r2SCAN meta-GGA run on La3Au4Sn2 (C2/m, No. 12) finished: spectral width of the indefinite-permittivity range = 0.00 eV, mean ε2 over 800–2500 nm (interband only, no Drude term) = 33
r2SCAN meta-GGA run on La4Ag3Sn (I4/mmm, No. 139) finished: C11 = 78.9 GPa, C12 = 35.3 GPa, C13 = 49.1 GPa, C33 = 64.3 GPa, C44 = 22.8 GPa, C66 = 8.5 GPa
r2SCAN meta-GGA run on Ca2WN3 (P-1, No. 2) finished: slope of E_g versus pressure = -2.9 meV/GPa, calculated bandgap volume deformation potential α_V = 0.25 eV, calculated slope of the minimum direct gap vs. ln(V/V_0) = 0.47 eV, incompressibility K = 87.7 GPa
r2SCAN meta-GGA run on SrB2S4 (R-3) finished: C11 = 78.4 GPa, C12 = 37.1 GPa, C13 = 11.7 GPa, C33 = 28.6 GPa, C44 = 4.2 GPa, C14 = -2.2 GPa
r2SCAN meta-GGA run on TiWAl6 (P4/mmm, No. 123) finished: elastic shear modulus = 106 GPa, Young modulus = 253 GPa, Poisson coefficient = 0.19, density = 5.40 g/cm³, incompressibility K = 137 GPa, A^U = 0.45
r2SCAN meta-GGA run on Pd4AgZn15 (P4/mmm, No. 123) finished: ε′(633 nm) = -12, optical dielectric constant (imaginary part, 633 nm) = 13
r2SCAN meta-GGA run on SrCo2Sn8 (Cccm, No. 66) finished: Co–Sn nearest-neighbor distance = 2.53 angstrom, nearest-neighbour Sn–Sn distance = 2.91 angstrom, Sr–Sn nearest-neighbor distance = 3.46 angstrom
r2SCAN meta-GGA run on Rb2NiIO6 (C2/m, No. 12) finished: electron effective mass = 8.40 m_0
r2SCAN meta-GGA run on KCoTiS3 (P21/m, No. 11) finished: spacing between the uppermost valence band and the next one of like spin = 0.20 eV
r2SCAN+rVV10 run on Tl3U3SnS8 (R-3m, No. 166) finished: calculated band-gap energy (incl. SOC) = 0.00 eV
r2SCAN meta-GGA run on RbLaO2 (P63/mmc) finished: average Bader volume of Rb = 25.4 Å^3, average Bader volume of La = 19.5 Å^3, average Bader volume of O = 17.1 Å^3
r2SCAN meta-GGA run on Nb4FeGe3 (I4/mcm, No. 140) finished: average Bader volume of Nb = 15.2 Å^3, average Bader volume of Fe = 12.7 Å^3, average Bader volume of Ge = 17.8 Å^3